We ran DFT (r2SCAN) on SnAl2GeP4 in Amm2 (Amm2 order with 100% unlike pairs) and found that its ρ_calc is 3.608 g/cc, its mean nearest-neighbor separation is 2.392 Å, its lattice constant a is 7.764 Å, its unit-cell edge length b is 9.061 Å and its unit-cell parameter c is 9.661 Å.